Simulation summary

compound, symmetry, case, functional, result
Nb2W3Ta4, "P-3m1, no. 164", on the lattice of Nb2W3Mo4, AM05, density of states within about 0.2 eV of the Fermi level 0.882 states/eV per atom
Mg2ZrZn6, P6/mmm, -, DFT-PBEsol, elastic constant C33 110.3 GPa; elastic constant C44 28.04 GPa; Poisson's ratio (Hill average) 0.297; longitudinal speed of sound in a polycrystal 4.663 km/s; transverse speed of sound in a polycrystal 2.507 km/s; elastic Debye temperature 328.6 K